monoclinic ZrO2 [No. 14], Si_{Zr}, charge +1, spin 1/2, about C1 symmetry, nucleus: Zr with 7 O at 2.08 to 2.19 Å, 2.08 Å from the atom with the most spin by HSE06 hybrid DFT (remark: the isotropic part is numerically unsure by about 3 MHz; the isotropic part lacks core polarization) → a_iso(⁹¹Zr) 14.4 MHz
HfZrO4 [No. 7], V_{Hf}, polar orthorhombic phase, Hf and Zr in alternate (001) planes, charge -1, spin 1/2, about C1 symmetry, nucleus: Zr with 7 O at 2.02 to 2.42 Å, 2.42 Å from the atom with the most spin by r2SCAN on HSE06 geometries (remark: the state is in doubt; the isotropic part is numerically unsure by about 3 MHz; the isotropic part lacks core polarization; in a test radical the isotropic part was over 25% off the all-electron value) → a_iso(⁹¹Zr) 1.75 MHz